* electron-impact ion-pair formation from gas-phase MoCl2(CO)3 producing MoCl2(CO)2⁻ and CO⁺: PBE0-D3(BJ)//ωB97X-D3(BJ) (remark: not checked against measurements; a ground state's spin is unsure) thermochemical threshold at 0 K 12.18 eV
* amorphous-phase Ta2O5, reaction Ta-O + NH3 → Ta-NH2 + H-O of one molecule with one Ta-O bond, for cleavage of one 2.04 Å bond selected for a low transition-state energy, where the attacked Ta has 6 O neighbors and the departing O has 2 Ta neighbors, with an Ta–O–Ta angle of 159°: PBE0-D3(BJ) on r2SCAN+rVV10 geometries (remark: a learned potential made the glass; the attacked bond doesn't fully break) calculated zone-centre energy gap of the cell at the product geometry 5.51 eV
* single Pd adatom on suspended monolayer 1H (trigonal prismatic) MoS2 with one Mo site occupied by Re: RPBE on r2SCAN+rVV10 geometries (remark: not checked against measurements) barrier to cross the sheet from its landing position 5.06 eV
* GeAsSe (Pnna), interstitial H, in the growth that favours it most, with chemical potentials relative to the elements of -0.71 eV for H: r2SCAN+rVV10 with HSE06 band edges (remark: a lower state may be missing; not checked against measurements) formation energy E_f of the defect with charge +1 for a Fermi level at the top of the valence band 0.23 eV, formation energy E_f of the defect with charge 0 for a Fermi level at the top of the valence band 1.95 eV, formation energy E_f of the defect with charge -1 for a Fermi level at the top of the valence band 3.45 eV, formation energy (EF = Eg/2) 1.36 eV